First-principles data

When the band of the bend of CH bonded to two C and two Ru (mixed with the bend of CH bonded to two C and Ru; the higher in wavenumber of 2 such; one mode per cell) at the reacting site before the step C5H5* → C5H4* + H* (earlier: Cp is adsorbed alone) on Ru(0001) with no preadsorbed species (1.0 nm² cell) is calculated with r²SCAN+rVV10 (remark: such values missed their lab check in r2SCAN+rVV10), the harmonic wavenumber is 902 cm-1.
When hydrogen at an interstitial site in theta-aluminum oxide (charge +1, Cs symmetry, local vibrational mode: the 2nd highest of 2, a bend or wag of H across its bond to O) is calculated with RPBE at r²SCAN's lattice, the harmonic wavenumber is 1059 cm-1.
We ran rev-vdW-DF2 on the band of the Si-H stretch of SiH bonded to three Si (one mode per cell) at the reacting site after the step O-H* + O-HfCl3* → (O)2HfCl2* + HCl (earlier: HfCl4 binds at O-H and loses Cl as HCl) on Si(100)-(2×1), with one OH and one H on each dimer, and every OH on the same side of the row (1.2 nm² cell) (remark: the product may have lower forms) and found that its harmonic wavenumber is 2079 cm-1.
When the band of the rock of CH3 bonded to N (the 3rd highest in wavenumber of 3 such; one mode per cell) at the reacting site after the step SiMe3* → SiMe2* + Me* (earlier: SiMe3(NMe2) dissociates at its bond to NMe2) on Ir(111) with no preadsorbed species (1.0 nm² cell) is calculated with DFT-PBEsol (remark: such values missed their lab check in r2SCAN+rVV10; the product may have lower forms), the harmonic wavenumber is 1024 cm-1.
When a defect pair of antimony at a substitutional site and phosphorus at a substitutional site in diamond-cubic germanium in Fd-3m, #227 (at the measured lattice, charge 0, C3v symmetry, local vibrational mode: the only one, 2-fold degenerate) is calculated with RPBE, the harmonic wavenumber (64-site cell, one k-point) is 375 cm-1.
When the band of the Si-O stretch of OH bonded to In and Si (one mode per cell) at the reacting site after the step O-H* + InMe3 → O-InMe2* + CH4 on (101)-oriented alpha-cristobalite SiO2 with 4.9 Q3 Si-OH surface sites per nm² (1.6 nm² cell) is calculated with r²SCAN+rVV10 (remark: such values missed their lab check in r2SCAN+rVV10; the product may have lower forms), the harmonic wavenumber is 862 cm-1 and the harmonic wavenumber with D in place of H is 862 cm-1.
We ran HSE06 at r²SCAN's lattice on a defect pair of interstitial carbon and tin at a substitutional site in cubic diamond (carbon) (charge -2, Cs symmetry, local vibrational mode: the 3rd highest of 6 found about its light atoms, mostly of atoms other than the defect's C) (remark: the defect has a further local mode, which wasn't calculated) and found that its harmonic wavenumber is 1526 cm-1.
We ran r²SCAN+rVV10 on the band of the Si-N stretch of NH2 bonded to Si (2 modes per cell) at the reacting site before the step N-HfCl(NH2)2* + NH3 → N-Hf(NH2)3* + HCl (earlier: HfCl4 binds at N-H and loses Cl as HCl, then NH3 replaces the grafted group's Cl with NH2, releasing HCl (twice)) on β-Si3N4(0001) with 6.0 NH2/nm² and 6.0 NH/nm² (1.5 nm² cell) (remark: such values missed their lab check in r2SCAN+rVV10; less sure, as it couples to atoms that were held) and found that its harmonic wavenumber (intensity-weighted mean) is 846 cm-1 and its harmonic wavenumber with D in place of H is 809 cm-1.